Calculated properties

clean Pd(111), F atom (bonded to 3 Pd of the surface; one of 2 alike) of reacted ClF3 (split into Cl (on Pd) and 3 × F (on Pd)), surface coverage 0.95 nm⁻²
functional: r2SCAN ΔSCF on r2SCAN+rVV10 geometries
remark: its lab check passed, but had no case like this; other products may be lower
core-level F 1s binding energy (from the Fermi level, calibrated to one measured line): 681.87 eV

hafnium zirconium oxide (HfZrO4) (Pc), Ta_Hf–F_O, ordered alloy, lowest-energy configuration for each charge state
functional: DD-r2SCAN
remark: not checked against measurements
lowest principal value of the elastic dipole (positive if it expands the crystal) (charge -2, Fermi level at the valence band top): -5.9 eV
middle principal value of the elastic dipole (positive if it expands the crystal) (charge -2, Fermi level at the valence band top): 6.4 eV
highest principal value of the elastic dipole (positive if it expands the crystal) (charge -2, Fermi level at the valence band top): 16.4 eV

SiH3Cl adsorbed on the PF3-precovered Si-terminated NiSi2(111) surface (1.7 PF3/nm²), slab area 1.15 × 10⁻¹⁴ cm² per cell
functional: rev-vdW-DF2
Si-H bond length within the adsorbate: 1.49 Å
Si-Cl bond length within the adsorbate: 2.08 Å

vacancy-compensated Er-doped Pca2₁ ZrO2, Er on 6.25% of cation sites and vacancies on 1.56% of O sites, (111) film with ε_xx = ε_yy = +2% in the film plane, one Zr30Er2O63 SQS supercell, homogeneous reversal via space group Pbcm, O atoms traversing the cation planes
functional: HSE06 on r2SCAN+rVV10 geometries
remark: 4f levels left out
computed band gap (at the transition state): 4.75 eV

wurtzite AlN (P63mc), Ti_Al–Sc_Al, charge -1, spin 1, about Cs symmetry, nucleus: Al with 4 N at 1.86 to 1.90 Å, 2.92 Å from the atom with the most spin, mean of 2 alike
functional: r2SCAN on HSE06 geometries
quadrupole coupling eQVzz/h of ²⁷Al: -2.27 MHz
net spin on the atom (in its Voronoi cell): 0.024 electrons

transition state of the gas-phase abstraction V(N(CH3)2)4 + H → V(CH3NCH2)(N(CH3)2)3 + H2, triplet pathway
functional: ωB97X-D3(BJ)
magnitude of the imaginary frequency: 1072 cm-1
total Hirshfeld charge on the first reactant's atoms: 0.06 e
net spin population on the first reactant's atoms: 1.47

a-In-Ga-O (cation ratio In:Ga = 3:1), In atom (bonded to 5 O at 2.04 to 2.26 Å), defect-free, melt-quenched sample 8
functional: LAK on r2SCAN geometries
remark: such values missed their lab check, which had only other elements; a learned potential made the glass
quadrupole coupling C_Q of ¹¹⁵In: 192 MHz

HfO2(-111) (monoclinic, hydroxylated, 2.3 terminal OH nm⁻² + 2.3 bridging OH nm⁻²), Ru atom (bonded to 8 C) of intact adsorbed RuCpEt(CO)2, surface coverage 0.76 nm⁻²
functional: HSE06 ΔSCF on r2SCAN+rVV10 geometries
remark: its lab check passed, but had no case like this; its calibration, in a metal, may not carry over; less sure for a transition metal in a compound
core-level Ru 3d5/2 binding energy (from the vacuum level of the adsorbate-free surface, calibrated to one measured line): 287.22 eV

amorphous SiO2 with a surface OH density of 4.1 nm⁻², reaction (O)2Ta(NMe2)3* + H2O → (O)2Ta(NMe2)2(OH)* + HNMe2 (co-reactant's ligand exchange; following O-H* + Ta(NMe2)5 → O-Ta(NMe2)4* + HNMe2 and then O-H* + O-Ta(NMe2)4* → (O)2Ta(NMe2)3* + HNMe2; the grafted Ta is bonded to two O of the surface), simulation box cross-sectional area: 1.45 nm2
functional: transition-state theory on HSE06-D3(BJ)//r2SCAN+rVV10 with a ωB97M-V cluster correction
remark: r2SCAN+rVV10 missed its lab check on barriers; a higher saddle may lie on the way; one patch of a glass that a learned potential made
log10 of the rate constant of crossing the barrier in s⁻¹ (from the adsorbed state, 300 °C): 7.8
log10 of the rate constant of crossing the barrier in s⁻¹ (from the adsorbed state, 400 °C): 8.4

4H-SiC, Pt_i center, 4H structure, net charge +2
functional: r2SCAN
remark: such values missed their lab check
initial-state C 1s binding-energy shift from the perfect crystal (one atom 1.8 Å from the defect's centre): 2.45 eV
initial-state C 1s binding-energy shift from the perfect crystal (mean over 2 atoms 2.1 Å from the defect's centre): 1.90 eV
initial-state C 1s binding-energy shift from the perfect crystal (mean over 2 atoms 3.0 Å from the defect's centre): 0.81 eV
initial-state C 1s binding-energy shift from the perfect crystal (mean over 2 atoms 3.1 Å from the defect's centre): 0.97 eV
initial-state C 1s binding-energy shift from the perfect crystal (one atom 3.3 Å from the defect's centre): 0.74 eV

Cu (Fm-3m), decohesion at a (100) layer of phosphorus atoms substituting for copper, phosphorus sheet concentration 3.92/nm², equivalent to 1 in every 4 primitive planar cells, neutral supercell, split at an interlayer distance of 1.79 Å
functional: r2SCAN
traction (at a rigid opening of 0.25 Å): 15.8 GPa
traction (at a rigid opening of 0.45 Å): 19.7 GPa
traction (at a rigid opening of 0.54 Å): 20.2 GPa
traction (at a rigid opening of 0.65 Å): 19.6 GPa
traction (at a rigid opening of 0.9 Å): 17.1 GPa
traction (at a rigid opening of 1.4 Å): 10.5 GPa

Al(Me-amd)(CH3) on the Al/Ru-terminated RuAl(110) surface, Me-amd: N,N'-dimethylacetamidinate
functional: optB88-vdW//rev-vdW-DF2
remark: the same calculation in rev-vdW-DF2 missed its lab check
formation energy (against Al(s), CH4(g), NH3(g) and H2(g)): 1.68 eV